Q: What does r2SCAN+rVV10 give for an isolated Ru adatom on Pt(111) under 1.5% biaxial compressive strain (remark: this method missed its lab check on metal adatoms; the program warned about an electronic state)?
A: The E_b of the adatom relative to the free atom (negative = bound) is -4.656 eV.

Task: estimate the RPBE result for a single In adatom on the Au(111) surface (remark: the same calculation in r2SCAN+rVV10 missed its lab check on metal adatoms).
Answer: E_b of the adatom relative to the free atom (negative = bound) -2.226 eV

Task: estimate the DFT (PBEsol) result for a single B adatom on the Pd(100) surface (remark: not checked against measurements).
Answer: E_b of the adatom relative to the free atom (negative = bound) -8.390 eV

Q: What does RPBE give for an isolated Al adatom on Rh(111) under 3% biaxial tensile strain (remark: the same calculation in r2SCAN+rVV10 missed its lab check on metal adatoms; the program warned about an electronic state)?
A: The E_b of the adatom relative to the free atom (negative = bound) is -4.134 eV.

Task: estimate the DFT (PBEsol) result for a single Pb adatom on the Cu(100) surface (remark: the same calculation in r2SCAN+rVV10 missed its lab check on metal adatoms).
Answer: E_b of the adatom relative to the free atom (negative = bound) -3.800 eV

Task: estimate the HSE06+D3(BJ)//r2SCAN+rVV10 result for a single Al adatom on monolayer WSe2 under 3% of biaxial tension (remark: the same calculation in r2SCAN+rVV10 missed its lab check on metal adatoms; the program warned about an electronic state; may depend on the cell and k-mesh).
Answer: E_b of the adatom relative to the free atom (negative = bound) -1.499 eV

Task: estimate the rev-vdW-DF2 result for a single Bi adatom on Ru(0001), with a full layer of H in fcc hollows (remark: the same calculation in r2SCAN+rVV10 missed its lab check on metal adatoms).
Answer: E_b of the adatom relative to the free atom (negative = bound) -3.117 eV

Task: estimate the DFT (PBEsol) result for a single Fe adatom on monolayer h-BN (remark: the same calculation in r2SCAN+rVV10 missed its lab check on metal adatoms).
Answer: E_b of the adatom relative to the free atom (negative = bound) -0.567 eV

Q: What does HSE06+D3(BJ)//r2SCAN+rVV10 give for the O adatom on single-layer 1T-PtS2 (remark: not checked against measurements)?
A: The E_b of the adatom relative to the free atom (negative = bound) is -3.543 eV.

Q: What does RPBE give for an isolated Pt adatom on Ir(111) under 1.5% biaxial tensile strain (remark: the same calculation in r2SCAN+rVV10 missed its lab check on metal adatoms)?
A: The E_b of the adatom relative to the free atom (negative = bound) is -4.263 eV.

Task: estimate the r2SCAN+rVV10 result for one Sn adatom on Si(111):H (one H on each surface Si) (remark: this method missed its lab check on metal adatoms; it has partly or wholly broken a bond of the surface).
Answer: E_b of the adatom relative to the free atom (negative = bound) -1.550 eV

Task: estimate the r2SCAN+rVV10 result for a single Nb adatom on Ta(100) (remark: this method missed its lab check on metal adatoms).
Answer: E_b of the adatom relative to the free atom (negative = bound) -6.094 eV